Calculated properties

Be3CdZn3S7 in R3m by PBEsol -> heat of formation -0.85 eV/atom
trigonal Te₄AsP₃I₄ in P3m1 by r2SCAN+rVV10 (remark: doubtful: it includes the strain energy of another functional's geometry) -> heat of formation -0.11 eV/atom
InGaSe2 in C2/c by GAM -> heat of formation -0.44 eV/atom
Cd5SeTe4 in R-3m by SevenNet-0 (machine-learned potential) -> heat of formation -0.34 eV/atom
orthorhombic Ag₂SnSe₃ in Imm2 by TPSS (remark: doubtful: it includes the strain energy of another functional's geometry) -> heat of formation -0.19 eV/atom
Be2SnGeBi2As2 in C2 by AM05 (remark: doubtful: it includes the strain energy of another functional's geometry) -> heat of formation 0.10 eV/atom
W5TiAl2 in P-4m2 by PET-OMAD-S (machine-learned potential) -> heat of formation -0.10 eV/atom
tetragonal MoVCu₂Ge₄ in P4mm by OFR2 (remark: doubtful: it includes the strain energy of another functional's geometry) -> heat of formation -0.05 eV/atom
orthorhombic Ga₃AlBP₅ in Imm2 by PET-MAD-S 1.6 (machine-learned potential) -> heat of formation -0.41 eV/atom
hexagonal Ni₃GaSi₂ in P6/mmm by HSE06 (remark: doubtful: it includes the strain energy of another functional's geometry) -> heat of formation -0.49 eV/atom
hexagonal HfWN₂ in P6̄m2 by HSE06 (remark: doubtful: it includes the strain energy of another functional's geometry) -> heat of formation -0.71 eV/atom
tetragonal PtAgCu₂ in I4/mmm by r2SCAN+D3(BJ) -> heat of formation -0.06 eV/atom